DFT results

Compound	Space group	System	Functional	Remark	Result
a-In-Ga-O (cation ratio In:Ga = 1:5)	-	O atom (of a hydroxyl; neighbours Ga at 1.83 Å (which has 4 O), Ga at 2.16 Å (4 O); H at 0.976 Å; 0.98 Å from the defect) at an O vacancy holding two H (charge +2; as one H on metal and a hydroxyl; the missing O was bonded to 3 Ga; nearest metals Ga at 2.0 Å, Ga at 2.2 Å, Ga at 2.6 Å, Ga at 3.2 Å and Ga at 3.4 Å)	LAK ΔSCF on r2SCAN geometries	a learned potential made the glass; without the cell's charged background, about 0.2 eV higher per unit of positive charge	ΔEB(O 1s) with respect to the pristine-film O average 0.91 eV
La,Ti-codoped polar orthorhombic (Pca2_1) Hf₀.₅Zr₀.₅O₂ with La on 6.25% and Ti on 3.12% of the cation sites and compensating vacancies on 1.56% of the O sites	-	no applied stress, Zr₁₅Hf₁₄La₂TiO₆₃ quasirandom supercell (one configuration), homogeneous reversal via polar-spacer layer interchange	DFT-LDA	the same calculation in r2SCAN+rVV10 missed its lab check; real films switch at far lower fields	intrinsic switching field from the maximum slope of the energy path, forward 9.2 MV/cm; intrinsic switching field from the maximum slope of the energy path, backward 8.7 MV/cm
silicon carbide	P6₃mc	Se substituting for Si at the (0001) triple Shockley-type stacking fault, (5,3) in Zhdanov notation,, polytype: 4H, Zhdanov order: towards the Si face, charge: 0, reference: same defect at the cubic site in bulk	HSE06 on r2SCAN geometries (VASP)	not checked against measurements; a lower structure may be missing	site energy E_site in cubic (ABC) stacking at a distance of 0.9 Å from the central plane of the fault in the anion-face direction 0.030 eV; site energy at 1.6 Å from the fault center toward the cation face (hexagonal stacking) 0.203 eV; segregation energy in a cubic-stacked layer 4.1 Å from the fault centre towards the cation face -0.040 eV
dissociation step c-CH(SiCl₃)CHCHCHCH(ad) → c-C5H5(ad) + SiCl₃(ad) on the Si-terminated (011) facet of PtSi (axis convention b < a < c)	-	-	harmonic transition-state theory on optB88-vdW//rev-vdW-DF2	the same calculation in rev-vdW-DF2 missed its lab check on barriers; only an estimate, as no saddle converged	log10(k1/s⁻¹), forward step, T = 200 °C -9.2; log10(k1/s⁻¹), forward step, T = 300 °C -5.3; log10(k1/s⁻¹), forward step, T = 400 °C -2.6; log10 of the reverse rate constant in s⁻¹ at 300 °C, per site at unit coverages -5.5; log10 of the reaction probability per incident gas molecule at 300 °C -5.8